Simulation summary

At the HSE06, on the structure from r2SCAN, of the electrons alone, at long wavelengths level, gadolinium scandium oxide (Gd3ScO6) [No. 14] shows an optical index n of 2.033 and a linear birefringence of 0.062.
At the HSE06, of the electrons alone, at long wavelengths level, Ti2TeO6 [No. 60] shows an optical index n of 2.314 and a linear birefringence of 0.179.
At the r2SCAN, of the electrons alone, at long wavelengths level, CsNaCaI3Br [Pnma] shows an optical index n of 1.756 and a linear birefringence of 0.019.
According to HSE06, on the structure from r2SCAN+U, of the electrons alone, at long wavelengths, manganese vanadium oxide (MnV5O12) [No. 13] has an optical index n of 2.756 and a linear birefringence of 0.387.
At the r2SCAN, of the electrons alone, at long wavelengths level, orthorhombic Sc2W3O12 shows an optical index n of 1.734 and a linear birefringence of 0.027.
At the r2SCANh, of the electrons alone, at long wavelengths level, AcSbSe3 [P21/c] shows an optical index n of 2.802 and a linear birefringence of 0.319.
At the r2SCANh, of the electrons alone, at long wavelengths level, HgZn4Si5As10 [No. 82] shows an optical index n of 3.288 and a linear birefringence of 0.016.
According to r2SCAN, of the electrons alone, at long wavelengths, lithium thorium arsenide (Li2ThAs2) [No. 164] has an optical index n of 3.118 and a linear birefringence of 0.521.
At the HSEsol, of the electrons alone, at long wavelengths level, AgAu4I5 [C2221] shows an optical index n of 2.274 and a linear birefringence of 0.357.
At the HSE06, on the structure from r2SCAN+U, of the electrons alone, at long wavelengths level, Gd2CuTiO6 [P21/c] shows an optical index n of 2.219 and a linear birefringence of 0.075.
According to r2SCAN, of the electrons alone, at long wavelengths, BaSr2Be4Si4B4O21 [No. 31] has an optical index n of 1.712 and a linear birefringence of 0.012.
In experiments on BaB2O4 (R3c), the refractive index is 1.66 (β, single crystal) and the size of the birefringence is 0.11 (β). According to HSE06, of the electrons alone, at long wavelengths, beta-BaB2O4 has an optical index n of 1.607 and a linear birefringence of 0.117.
According to HSE06, on the structure from r2SCAN+U, of the electrons alone, at long wavelengths, Ca8Cr3RhV4O24 [No. 2] has an optical index n of 2.543 and a linear birefringence of 0.021.
According to HSE06, of the electrons alone, at long wavelengths, lithium lanthanum titanium oxide (LiLa3Ti2O9) [No. 14] has an optical index n of 2.144 and a linear birefringence of 0.042.
At the r2SCANh, of the electrons alone, at long wavelengths level, Li3Ta3OS2F12 [P4/n] shows an optical index n of 1.609 and a linear birefringence of 0.373.
At the HSE06, on the structure from r2SCAN, of the electrons alone, at long wavelengths level, GdB3O6 [No. 2] shows an optical index n of 1.667 and a linear birefringence of 0.134.
At the HSE06, on the structure from r2SCAN+U, of the electrons alone, at long wavelengths level, Na8Cu4Ti3SnO16 [No. 2] shows an optical index n of 1.978 and a linear birefringence of 0.413.
According to r2SCAN, of the electrons alone, at long wavelengths, SnTa2MoTeSe2S3 [No. 2] has an optical index n of 3.848 and a linear birefringence of 0.537.
At the HSE06, of the electrons alone, at long wavelengths level, bismuth tantalum oxide (BiTa7O19) [No. 188] shows an optical index n of 2.241 and a linear birefringence of 0.050.
According to r2SCANh, of the electrons alone, at long wavelengths, lead lanthanum titanium oxide (Pb4La4Ti7O24) [No. 1] has an optical index n of 2.404 and a linear birefringence of 0.103.
At the PBEsol+U, on the structure from r2SCAN+U, of the electrons alone, at long wavelengths level, barium strontium nickel oxide (Ba6SrNi2O9) [No. 107] shows an optical index n of 2.107 and a linear birefringence of 0.009.
At the HSE06, on the structure from r2SCAN+U, of the electrons alone, at long wavelengths level, NiHfO3 [R-3] shows an optical index n of 2.062 and a linear birefringence of 0.065.
According to HSE06, on the structure from r2SCAN+rVV10, of the electrons alone, at long wavelengths, magnesium vanadium sulfide (Mg3VS4) [No. 221] has an optical index n of 2.331 and a linear birefringence of 0.000.
According to HSEsol, of the electrons alone, at long wavelengths, cubic perovskite BaZrO3 has an optical index n of 2.071 and a linear birefringence of 0.000.